DFT results

Crystal; Symmetry; System; Method; Remark; Result
Mg2CdZnSe4; Pm; -1% uniaxial strain parallel to [100]; PBE; -; lowest optical-branch frequency at the BZ center (negative for an imaginary mode) 41.30 cm^-1
Sr2ScNbO6; P4/mmm; -; PBE; -; calculated direct band gap 0.979 eV
GeBiSbSe4; -; 2D sheet; PBEsol; -; VBM depth below vacuum 5.59 eV
NaLiCo2O4; Pmm2; -; PBEsol; doubtful; mean density of states in a window of roughly ±0.2 eV centred on EF 0.375 states/eV per atom
rock-salt VN; Fm-3m; -; PBE; -; "mean density of states in a window of roughly ±0.2 eV centred on EF 0.830 states/eV per atom; average electron speed at the Fermi level 4.449 10⁵ m/s"
Hg3Al; I4/mmm; -; PBEsol; -; "mean density of states in a window of roughly ±0.2 eV centred on EF 0.336 states/eV per atom; average electron speed at the Fermi level 12.62 10⁵ m/s"
Na5LiS6; Amm2; under an applied pressure of 1 GPa; PBE; -; lowest optical-branch frequency at the BZ center (negative for an imaginary mode) -64.15 cm^-1
ordered In0.5Ga0.5Se; R3m; under an applied pressure of 6 GPa; rVV10; -; lowest optical-branch frequency at the BZ center (negative for an imaginary mode) 49.30 cm^-1